compound & space group & method & result & experiment \\
\hline
K$_{2}$Pb$_{2}$O$_{3}$ & I2$_{1}$3 & r²SCAN+rVV10 & crystal density 6.17 g/cm³; ΔE vs. competing phases -56 meV atom⁻¹; crystal binding energy relative to isolated atoms 3.82 eV/atom & density 5.98 g/cm³ (cubic) \\
Na2CuP & Cmcm & optB86b-vdW & crystal density 3.01 g/cm³; ΔE vs. competing phases -40 meV atom⁻¹ & - \\